Simulation summary

r²SCAN on HSE06 geometries predicts that Hf replacing Al in theta-Al2O3 (charge 0, spin 1/2, on the Al site with 6 O at a mean 1.93 Å, about Cs symmetry, nucleus: O with 3 Al at 1.80 to 1.99 Å and 1 Hf at 2.25 Å, 2.25 Å from the atom with the most spin, mean of 2 alike) has a ¹⁷O C_Q of 1.29 MHz and a spin-up minus spin-down electron count in the atom's Voronoi cell of 0.019 electrons. HSE06 predicts that Nb on Hf's site next to S on O's site in monoclinic HfO2 in P21/c (charge -1, spin 1, on the O site with 3 Hf at a mean 2.08 Å, about C1 symmetry, nucleus: O with 2 Hf at 2.02 to 2.05 Å and 1 Nb at 2.16 Å, 2.16 Å from the atom with the most spin) (remark: the sign means little, as η is near 1) has a ¹⁷O C_Q of -1.86 MHz and a η_EFG of 0.93. r²SCAN on HSE06 geometries predicts that Bi on Si's site in α-quartz SiO2 in P3221 (charge 0, spin 1/2, about C1 symmetry, nucleus: O with 2 Si at 1.59 to 1.60 Å, 2.54 Å from the atom with the most spin) has a ¹⁷O C_Q of -4.89 MHz and a spin-up minus spin-down electron count in the atom's Voronoi cell of 0.016 electrons. r²SCAN on HSE06 geometries gives a N–Y defect pair (N_O–Y_Zr) in baddeleyite (O2Zr) (charge +1, spin 1/2, on the O site with 3 Zr at a mean 2.09 Å, about C1 symmetry, nucleus: O with 3 Zr at 2.07 to 2.12 Å, 2.71 Å from the atom with the most spin) a ¹⁷O C_Q of -0.85 MHz and a spin-up minus spin-down electron count in the atom's Voronoi cell of 0.030 electrons.